At the r2SCAN meta-GGA level, zinc at the Σ11 (113)[1-10] symmetric tilt boundary of body-centered cubic Mo (solute coverage of one atom per 0.99 nm²) (remark: not checked against measurements) shows an E_seg^FS (substitutional site in bulk Mo → most stable site on either fracture surface, negative = bound) of -1.60 eV.